Computed values

| compound | case | method | remark | result |
|---|---|---|---|---|
| the reaction WBr5* + B* → WBr4* + BBr* on W(110) | - | rev-vdW-DF2 | this method puts whole depositions too far uphill | ΔE_rxn (species adsorbed separately) -0.36 eV |
| GeO2 (amorphous) | reaction Ge-O + NH3 → Ge-NH2 + H-O of one molecule with one Ge-O bond, one 1.76 Å bond taken as representative, with Ge–O = 1.74, 1.75, 1.76, 1.77 Å around the attacked Ge and the leaving O bonded to 2 Ge at 126° to the bond | PBE0-D3(BJ) on r2SCAN+rVV10 geometries | the same calculation in r2SCAN+rVV10 missed its lab check on reaction energies; a learned potential made the glass; other bonds change too; the attacked bond doesn't fully break | reaction energy ΔE referenced to the isolated molecule and the bare glass, negative if favorable 0.27 eV |
| clean (110) surface of InP | etch step *InF + F2(g) → *InF-F + F (on 1 P), where F is shared with In (F2 splitting its F-F bond; once the site has reacted with 1 F2), lateral cell area of 1.47 nm² | ωB97M-V//r2SCAN+rVV10 | not checked against measurements | reaction energy relative to the separated reactants -5.95 eV |
| HfSiO4 (amorphous) | reaction Si-O + HBr → Si-Br + H-O of one molecule with one Si-O bond, one scissile bond (1.61 Å, chosen for a low TS), attacked Si center bound to 4 O, leaving-group O to 1 Si and 1 Hf at 109° to the scissile bond | PBE0-D3(BJ) on r2SCAN+rVV10 geometries | the same calculation in r2SCAN+rVV10 missed its lab check on reaction energies; a learned potential made the glass; other bonds change too; the search is unsure in glasses with a metal; the attacked bond doesn't fully break | reaction energy ΔE referenced to the isolated molecule and the bare glass, negative if favorable 0.07 eV |
| elementary step *CH3CH2CH2 → *CH3CH2CH + *H on tetragonal-phase MoSi2(110) with mixed Mo/Si termination | - | rev-vdW-DF2 | not checked against measurements | ΔE_rxn (species adsorbed separately) -0.08 eV |
| the reaction CH3OH* → CH3* + OH* on Ru(10-15) precovered with 1.2 dmpd per nm² | 1.69 nm² cell, dmpd: 2,4-dimethylpentadienyl | RPBE//rev-vdW-DF2 | not checked against measurements | ΔE_rxn (species adsorbed separately) -1.22 eV |
| decomposition of surface-bound HCHO to surface-bound CH2 and O on Mo(110) with 6.2 coadsorbed Br atoms per nm² | simulation cell of 1.12 nm² in the surface plane | rev-vdW-DF2 | not checked against measurements | ΔE_rxn (species adsorbed separately) -1.79 eV |
| clean Rh(111) | reaction AlMe2(OiPr) → AlMe(OiPr)* + Me* (dissociative adsorption), 0.99 nm² slab cell | RPBE//r2SCAN+rVV10 | not checked against measurements; its electronic state is in doubt; r2SCAN+rVV10's magnetism here may be an artefact | reaction energy from separated reactants to product -0.43 eV; reaction energy at the most stable site found, from separated reactants to product -0.54 eV |
| the reaction SiI2N(CH3)2* → N(CH3)2* + SiI2* on Si-terminated Mo5Si3(110) | - | optB88-vdW//rev-vdW-DF2 | not checked against measurements | ΔE_rxn (species adsorbed separately) -0.69 eV |
| CH2CCHN* → CH2CCN* + H* step on the (101) face of Al/Cu-terminated θ-CuAl2 | - | rev-vdW-DF2 | not checked against measurements; the surface itself rearranges | ΔE_rxn (species adsorbed separately) 0.74 eV |
| the reaction CH3C(CH3)NCCH2* → CH3CCH3* + CH2CN* on Al/Cu-terminated η2-CuAl(001) (axes b < c < a) | - | optB88-vdW//rev-vdW-DF2 | not checked against measurements | ΔE_rxn (species adsorbed separately) -0.36 eV |
| the reaction CH2NH* → CHNH* + H* on Al-terminated D023-ZrAl3(110) | - | RPBE//rev-vdW-DF2 | not checked against measurements | ΔE_rxn (species adsorbed separately) 0.14 eV |
| otherwise clean Ge(001)-2×1 | reaction Ga(C2H5)2* → GaC2H5* + H* + C2H4(g) (β-hydride elimination; the group's β H atom goes to a surface Ge atom that is three or more bonds from its site) at the two atoms of one dimer (Ge-Ga(C2H5)2 and Ge-H), 2.56 nm² cell | HSE06-D3(BJ)//r2SCAN+rVV10 | not checked against measurements; the surface rearranged as it relaxed | reaction energy to the separated products 0.79 eV; ΔEr to the adsorbed product state, prior to desorption 0.34 eV; energy required to desorb the gaseous product 0.44 eV |
| reaction HfBr4* + Si* → HfBr3* + SiBr* on Si-terminated HfSi(210) (axes b < c < a) | - | rev-vdW-DF2 | this method puts whole depositions too far uphill | ΔE_rxn (species adsorbed separately) 0.38 eV |
| loss of one H atom from adsorbed CHNH to the Pt(111) surface, leaving CNH* and H* | - | r2SCAN+rVV10//rev-vdW-DF2 | not checked against measurements | ΔE_rxn (species adsorbed separately) 0.01 eV |
| reaction cyclo[CCCHCHCHCH]* → CCHCHCHCHC* on Si/Ti-terminated C54-TiSi2(131) (axes a < b < c) | - | RPBE//rev-vdW-DF2 | not checked against measurements | ΔE_rxn (species adsorbed separately) 0.65 eV |
| the reaction HCOOH* → CHOH* + O* on Ir(211) precovered with 1.6 (EtCp) per nm² | 1.82 nm² cell | RPBE//rev-vdW-DF2 | not checked against measurements | ΔE_rxn (species adsorbed separately) -0.77 eV |
| elementary step Si3H8(ads) → SiH3SiH2SiH2(ads) + H(ads) on PF3-precovered (2.9 nm⁻²) δ-Ni2Si(100) with Ni termination, indexed in the b < a < c setting | simulation cell of 1.05 nm² in the surface plane | r2SCAN+rVV10//rev-vdW-DF2 | not checked against measurements; the layer rearranges into a higher form than its reference, and a lower one may exist; an adsorbate has partly split; it may split as it lands | ΔE_rxn (species adsorbed separately) -0.34 eV |
| reaction SiH2Cl2* → SiH2Cl* + Cl* on Si-terminated MnP-type RhSi(011) (axes b < a < c) precovered with 4.4 CH2CHCH2 per nm² | simulation cell of 1.58 nm² in the surface plane | rev-vdW-DF2 | not checked against measurements; the layer rearranges into a higher form than its reference, and a lower one may exist | ΔE_rxn (species adsorbed separately) -0.05 eV |
| fluorinated α-Al2O3(0001), θ(F) = 10.2 nm⁻² | ligand transfer F* + Al(CH3)3 → CH3* + AlF(CH3)2, which hands CH3 to a top Al atom (originally bonded to 2 O and 2 F; already with 2 CH3 in place of as many F), lateral cell area of 1.37 nm² | RPBE//r2SCAN+rVV10 | not checked against measurements; a state may be metastable; the starting surface has a lower form | energy change of reaction at infinite separation of reactants and products, using the lowest-energy form of the surface found 1.17 eV |
| Ti(0001) with 3.4 F per nm² on its terrace | etch step *TiF + *F → TiF2(g) (the Ti is an adatom, and takes F from the terrace), 1.19 nm² cell | rev-vdW-DF2//r2SCAN+rVV10 | not checked against measurements; its electronic state is in doubt; r2SCAN+rVV10's magnetism here may be an artefact | reaction energy with the products still adsorbed 0.19 eV; reaction energy to the adsorbed product in its lowest form found 0.07 eV |
| loss of one Cl atom from adsorbed Al(CH3)Cl to the Al/Ru-terminated RuAl(110) surface, leaving Al(CH3)* and Cl* | - | r2SCAN+rVV10//rev-vdW-DF2 | this method puts whole depositions too far uphill; the slab's lower magnetic state isn't used | ΔE_rxn (species adsorbed separately) -0.11 eV |
| reaction Al(Me-amd)* → Al* + Me-amd* on Al-terminated NiAl(100) | Me-amd: N,N'-dimethylacetamidinate | RPBE//rev-vdW-DF2 | this method puts whole depositions too far uphill | ΔE_rxn (species adsorbed separately) -0.59 eV |
| GaSb (110) surface, otherwise clean | reaction CH3* → CH2* + H* (decomposition of an adsorbed fragment; the group's H moves to a surface Ga atom that is two bonds from its site, and its C atom bonds to a surface Sb atom that is bonded to its site) at two bonded surface atoms (Ga-CH3 and Sb-H), 1.58 nm² slab cell | HSE06-D3(BJ)//r2SCAN+rVV10 | not checked against measurements | reaction energy, E(products) − E(reactants) 1.28 eV |
| α-cristobalite SiO2(101) with 4.9 single silanols per nm² | reaction Zn-O-H* + LaCp3 → Zn-O-La(C5H5)2* + CpH (next cycle's ligand exchange; following O-H* + ZnMe2 → O-ZnMe* + CH4 and then O-ZnMe* + H2O → O-Zn(OH)* + CH4; the grafted Zn is bonded to one O and one OH of the surface), 1.63 nm² cell | r2SCAN+rVV10 | not checked against measurements; other bonds change too | reaction energy with reactants and products at infinite separation -1.02 eV; reaction energy ΔE from non-interacting reactants to adsorbed products, desorption not included -1.80 eV; ΔE_des (gaseous product) 0.79 eV |
| Si(111) terminated with one F per outermost Si atom | etch step (*Si)3SiF + Br(g) → (*Si)2SiBrF + *Si• (Br• breaking the Si-Si back bond), lateral cell area of 1.15 nm² | HSE06-D3(BJ)//r2SCAN+rVV10 | not checked against measurements; its electronic state is in doubt; without the halogen atom's spin-orbit coupling | reaction energy relative to the separated reactants -1.01 eV |
| loss of one O atom from adsorbed CH3NC(CH3)(O)O to the Cu(111) surface, leaving CH3NC(CH3)O* and O* | - | optB88-vdW//rev-vdW-DF2 | not checked against measurements | ΔE_rxn (species adsorbed separately) -1.18 eV |
| reaction Al(Me-amd)(CH3)2* → Al(Me-amd)(CH3)* + CH3* on Al-terminated Ni2Al3(10-11) | Me-amd: N,N'-dimethylacetamidinate | rev-vdW-DF2 | this method puts whole depositions too far uphill | ΔE_rxn (species adsorbed separately) -0.70 eV |
| SiH2Cl2(ads) → SiHCl2(ads) + H(ads) on Mo3Si(110) (Si termination, I precoverage 5.9 nm⁻²) | simulation cell of 1.35 nm² in the surface plane | optB88-vdW//rev-vdW-DF2 | not checked against measurements; an adsorbed state may be short-lived | ΔE_rxn (species adsorbed separately) 1.09 eV |
| wurtzite-structure ZnO(0001), hydroxylated, with a bridging OH density of 5.6 nm⁻² | reaction O-H* + BCl3 → O-BCl2* + HCl (first ligand exchange), periodic cell with a 1.08 nm² cross section | r2SCAN+rVV10 | not checked against measurements; other bonds change too; the polar slab has an unscreened field | reaction energy with reactants and products at infinite separation -1.47 eV; reaction energy ΔE from non-interacting reactants to adsorbed products, desorption not included -2.00 eV; ΔE_des (gaseous product) 0.53 eV |
| splitting of SiHCH3* into CH3* + SiH* on the mixed cobalt/silicon-terminated CoSi2(110) surface | - | optB88-vdW//rev-vdW-DF2 | not checked against measurements | ΔE_rxn (species adsorbed separately) -0.01 eV |
| reaction Hf(CpH)* → Hf* + CpH* on Hf/N-terminated HfN(100) | - | RPBE//rev-vdW-DF2 | this method puts whole depositions too far uphill | ΔE_rxn (species adsorbed separately) 1.33 eV |